DFT results

| Compound | System | Functional | Result |
|---|---|---|---|
| first transition state in the aqueous cleavage of the Si-C bond of Si(CH3)2(OH)-CH3 (a cluster model of a low-k organosilicate) by acid hydrolysis with H3O⁺ | 3 further explicit waters, etchant at 1 mol/L, dissociative path; at this point: Si-C breaks and 2 H transfers | B3LYP-D4/C-PCM | Si(central)–C(leaving) bond length 2.019 angstrom; modulus of the imaginary frequency ωi 898 cm⁻¹ |
| gaseous SiMe2F⁺ | singlet, cation of: fluorodimethylsilicon | ωB97X-D3(BJ) | distance from the silicon centre to a ligand carbon atom 1.810 angstrom; Si–F interatomic distance 1.557 angstrom; bond angle ∠(C–Si–C) 130 deg; C–Si–F angle 115 deg |